Simulation summary

Task: estimate the HSE06 hybrid DFT result for tetragonal Ta2In in I4/mmm (on the lattice of V2In).
Answer: mean density of states in a window of roughly ±0.2 eV centred on EF 0.436 states/eV per atom and avg. Fermi velocity vF 5.912 10⁵ m/s

Task: estimate the vdW-DF-cx result for rhombohedral Sr2CdCu in R3m.
Answer: mean density of states in a window of roughly ±0.2 eV centred on EF 0.611 states/eV per atom, avg. Fermi velocity vF 5.393 10⁵ m/s, direction-averaged Drude plasma frequency 4.345 eV, ωp (basal plane) 4.450 eV, ħω_p,c 4.128 eV and bulk resistivity × MFP, directional mean 17.14 10⁻¹⁶ Ω m²

Q: What does LAK give for ScAgCuSi in F-43m (on the lattice of ScAgCuAl)?
A: The mean density of states in a window of roughly ±0.2 eV centred on EF is 0.310 states/eV per atom and the avg. Fermi velocity vF is 7.401 10⁵ m/s.

Task: estimate the r2SCAN meta-GGA result for L11 CuNi.
Answer: mean density of states in a window of roughly ±0.2 eV centred on EF 0.791 states/eV per atom, avg. Fermi velocity vF 4.006 10⁵ m/s, degree of spin polarisation around EF -53.14 % and maximum site-projected spin moment 0.457 μ_B

Q: What does HSE06 hybrid DFT give for HfTe4 in P4/mcc?
A: The mean density of states in a window of roughly ±0.2 eV centred on EF is 0.103 states/eV per atom.

Task: estimate the HSE06 hybrid DFT result for trigonal TaTiSn2C4 in P3m1.
Answer: mean density of states in a window of roughly ±0.2 eV centred on EF 0.160 states/eV per atom

Q: What does DFT-LDA give for tetragonal AgTl2AsTe2 in I-4m2?
A: The mean density of states in a window of roughly ±0.2 eV centred on EF is 0.180 states/eV per atom.

Task: estimate the HSE06 hybrid DFT result for Nb3VC2Si2 in Pm.
Answer: mean density of states in a window of roughly ±0.2 eV centred on EF 0.373 states/eV per atom

Q: What does LAK give for hexagonal ScRhGa in P-6m2?
A: The mean density of states in a window of roughly ±0.2 eV centred on EF is 0.539 states/eV per atom and the avg. Fermi velocity vF is 4.976 10⁵ m/s.

Task: estimate the vdW-DF-cx result for tetragonal Nb3Mo3N4 in P4mm.
Answer: mean density of states in a window of roughly ±0.2 eV centred on EF 0.389 states/eV per atom

Q: What does AM05 give for tetragonal CdSn3Se4 in P4/mmm?
A: The mean density of states in a window of roughly ±0.2 eV centred on EF is 0.120 states/eV per atom.

Task: estimate the DFT-LDA result for hexagonal ScV2B6 in P6/mmm.
Answer: mean density of states in a window of roughly ±0.2 eV centred on EF 0.310 states/eV per atom

Q: What does WC+SOC give for WGe2 in I4/mmm (+2% biaxial strain in the (001) plane, other dimensions held)?
A: The mean density of states in a window of roughly ±0.2 eV centred on EF is 0.285 states/eV per atom and the avg. Fermi velocity vF is 4.011 10⁵ m/s.

Task: estimate the GGA-PBEsol result for cubic V6PdSb in Pm-3 (remark: doubtful: two programs disagree under PBEsol).
Answer: mean density of states in a window of roughly ±0.2 eV centred on EF 1.700 states/eV per atom

Q: What does r2SCAN meta-GGA give for orthorhombic CoCuTi2 in Imm2 (on the lattice of CoCuAl2)?
A: The mean density of states in a window of roughly ±0.2 eV centred on EF is 0.913 states/eV per atom and the avg. Fermi velocity vF is 2.608 10⁵ m/s.

Task: estimate the r2SCAN+SOC result for moncheite (platinum ditelluride) (+2.25% shear strain between [1-100] and [11-20]).
Answer: mean density of states in a window of roughly ±0.2 eV centred on EF 0.388 states/eV per atom, avg. Fermi velocity vF 4.864 10⁵ m/s, total energy per atom referenced to zero strain 2.009 meV per atom and shear stress σs 1.094 GPa

Q: What does HSE06 hybrid DFT give for cubic Ag2In in Fd-3m?
A: The mean density of states in a window of roughly ±0.2 eV centred on EF is 0.273 states/eV per atom.

Task: estimate the r2SCAN+D3(BJ)-ATM result for tetragonal SrMgPtGe2 in I-4m2 (+2.25% biaxial strain in the (001) plane, other dimensions held).
Answer: mean density of states in a window of roughly ±0.2 eV centred on EF 0.339 states/eV per atom, total energy per atom referenced to zero strain 10.93 meV per atom and average in-plane stress (tensile positive) 3.575 GPa

Q: What does optB88-vdW give for VMo in Imma?
A: The mean density of states in a window of roughly ±0.2 eV centred on EF is 0.729 states/eV per atom and the avg. Fermi velocity vF is 5.088 10⁵ m/s.

Task: estimate the OFR2 result for Hf3NbN4 in I4/mmm.
Answer: mean density of states in a window of roughly ±0.2 eV centred on EF 0.380 states/eV per atom

Task: estimate the r2SCAN meta-GGA result for cubic Ni3Si (trinickel silicide) in Fm-3m.
Answer: mean density of states in a window of roughly ±0.2 eV centred on EF 0.644 states/eV per atom and avg. Fermi velocity vF 4.695 10⁵ m/s

Q: What does MS0 give for tetragonal WNi3In2 in P4/mmm (on the lattice of WNi3Mg2)?
A: The mean density of states in a window of roughly ±0.2 eV centred on EF is 0.642 states/eV per atom.

Task: estimate the GGA-PBEsol result for tetragonal Ti2Ru3IrAl2 in I-4m2.
Answer: mean density of states in a window of roughly ±0.2 eV centred on EF 0.519 states/eV per atom, Hill-averaged shear modulus GH 115.7 GPa, VRH Young's modulus 298.4 GPa, elastic modulus C11 387.7 GPa, elastic modulus C12 163.8 GPa and elastic modulus C13 157.8 GPa

Q: What does r2SCAN meta-GGA give for YZr2N3 in P-3m1?
A: The mean density of states in a window of roughly ±0.2 eV centred on EF is 0.261 states/eV per atom, the direction-averaged Drude plasma frequency is 6.133 eV, the ωp (basal plane) is 6.433 eV, the ħω_p,c is 5.485 eV, the bulk resistivity × MFP, directional mean is 11.23 10⁻¹⁶ Ω m² and the resistivity–mean free path product in the basal plane is 10.14 10⁻¹⁶ Ω m².

Q: What does r2SCAN meta-GGA give for orthorhombic MoAl2 in Pmmn?
A: The mean density of states in a window of roughly ±0.2 eV centred on EF is 0.303 states/eV per atom, the direction-averaged Drude plasma frequency is 5.582 eV and the bulk resistivity × MFP, directional mean is 13.36 10⁻¹⁶ Ω m².

Q: What does PBEsol+SOC give for tetragonal CoFeSb in P4/nmm?
A: The mean density of states in a window of roughly ±0.2 eV centred on EF is 1.112 states/eV per atom, the maximum site-projected spin moment is 2.511 μ_B and the maximum magnitude of the site-projected orbital moment is 0.092 μ_B.

Q: What does r2SCAN meta-GGA give for hexagonal Ca3Al4Zn2 in P-62m (on the lattice of Ca3Al4Sn2) (remark: doubtful)?
A: The mean density of states in a window of roughly ±0.2 eV centred on EF is 0.430 states/eV per atom.

Q: What does HSE06 hybrid DFT give for orthorhombic Mo5Ru3 in Cmmm?
A: The mean density of states in a window of roughly ±0.2 eV centred on EF is 0.708 states/eV per atom.

Task: estimate the AM05 result for tetragonal ordered YTaGe0.5Si0.5 in P4mm.
Answer: mean density of states in a window of roughly ±0.2 eV centred on EF 0.980 states/eV per atom

Q: What does r2SCAN meta-GGA give for tetragonal TiMoN2 in I41/amd?
A: The mean density of states in a window of roughly ±0.2 eV centred on EF is 0.586 states/eV per atom.

Q: What does r2SCAN+D3(BJ) give for rhombohedral Ta2AlC in R-3m?
A: The mean density of states in a window of roughly ±0.2 eV centred on EF is 0.649 states/eV per atom and the avg. Fermi velocity vF is 4.241 10⁵ m/s.

Q: What does OFR2 give for tetragonal PdCu2Al3 in P4/mmm?
A: The mean density of states in a window of roughly ±0.2 eV centred on EF is 0.227 states/eV per atom.